Computed values

Calculations on the (101) face of Fe3B2 (P4/mbm, tetragonal) (film thickness 5.0 Å) with PBEsol+DMFT yield a largest lasting moment of a d shell in the paramagnet of 2.129 μB and a largest instantaneous moment of a d shell of 2.517 μB. Calculations on a neutral Fe vacancy in FePt4Ni3 (I4/mmm) (32-atom cell) with PBEsol+DMFT yield a largest lasting moment of a d shell in the paramagnet of 2.833 μB and a largest instantaneous moment of a d shell of 2.996 μB. With PBEsol+DMFT, we obtain for Ti2In3Al3 (Pmmm, orthorhombic) a largest lasting moment of a d shell in the paramagnet of 0.229 μB, a largest instantaneous moment of a d shell of 1.684 μB and a mass enhancement of the quasiparticles of 1.176. Calculations on CuCo2Ge2 (P2/c) with PBEsol+DMFT yield a largest lasting moment of a d shell in the paramagnet of 0.214 μB and a largest instantaneous moment of a d shell of 1.377 μB. Calculations on substitutional Zr on the Hf site (next to 12 Al, 1 Hf and 3 Ti) in Hf3TiAl8 (R3m, rhombohedral) (on 1 of 12 sublattice sites) with PBEsol+DMFT yield a largest lasting moment of a d shell in the paramagnet of 0.157 μB and a largest instantaneous moment of a d shell of 1.634 μB. With PBEsol+DMFT, we obtain for substitutional Mn on the Ti site in lithium niobate-type MgTiO3 (x_Mn = 25%) a largest lasting moment of a d shell in the paramagnet of 2.948 μB and a largest instantaneous moment of a d shell of 3.150 μB. With PBEsol+DMFT, we obtain for RuO2 (P42/mnm) a largest lasting moment of a d shell in the paramagnet of 0.668 μB and a largest instantaneous moment of a d shell of 1.667 μB. Calculations on VIr2 (I41/amd, tetragonal) with PBEsol+DMFT yield a largest lasting moment of a d shell in the paramagnet of 0.283 μB, a largest instantaneous moment of a d shell of 1.847 μB and a mass enhancement of the quasiparticles of 1.228. Calculations on the (11-20) face of TaNb2VN4 (P-6m2, hexagonal) (film thickness 4.3 Å) with PBEsol+DMFT yield a largest lasting moment of a d shell in the paramagnet of 0.405 μB, a largest instantaneous moment of a d shell of 1.794 μB and a mass enhancement of the quasiparticles of 1.194. Calculations on a neutral missing Se atom (site 1 of 4) in RbTi5Se8 (C2/m, monoclinic) (cell size N_atoms = 28) with PBEsol+DMFT yield a largest lasting moment of a d shell in the paramagnet of 0.456 μB and a largest instantaneous moment of a d shell of 1.614 μB. Calculations on substitutional Sn on the vanadium site in V4AlSe8 (F-43m, cubic) (on 1 of 8 sublattice sites) with PBEsol+DMFT yield a largest lasting moment of a d shell in the paramagnet of 1.933 μB and a largest instantaneous moment of a d shell of 2.450 μB. With PBEsol+DMFT, we obtain for N substituting for O (next to 1 Mg and 2 Ni) in Mg2Ni3O8 (C2/m) (1 in 16) a largest lasting moment of a d shell in the paramagnet of 0.358 μB and a largest instantaneous moment of a d shell of 1.226 μB. Calculations on beta-MoGe2 with PBEsol+DMFT yield a largest lasting moment of a d shell in the paramagnet of 0.059 μB and a largest instantaneous moment of a d shell of 1.709 μB. With PBEsol+DMFT, we obtain for MnGa (R-3m, rhombohedral) a largest lasting moment of a d shell in the paramagnet of 2.935 μB and a largest instantaneous moment of a d shell of 3.249 μB. With PBEsol+DMFT, we obtain for the (010) face of MnFe3Co (Cmmm, orthorhombic) (film thickness 9.9 Å) a largest lasting moment of a d shell in the paramagnet of 2.501 μB and a largest instantaneous moment of a d shell of 2.741 μB. Calculations on Si substituting for Fe in Fe3Ge (Pm-3m) (1 in 24) with PBEsol+DMFT yield a largest lasting moment of a d shell in the paramagnet of 2.217 μB and a largest instantaneous moment of a d shell of 2.526 μB.